Simulation summary

rev-vdW-DF2 gives atomically adsorbed oxygen on C-covered Mo3Si(110) (Si-terminated, initial C coverage 11.1 per nm²) (supercell area of 1.35 nm²) (remark: the surface itself rearranges; the layer rearranges into a lower form than its reference; may include a further rebuilding of the surface) a nearest-neighbour O_ads–Si_surf distance of 1.66 Å and a nearest-neighbour O_ads–Mo_surf distance of 2.12 Å.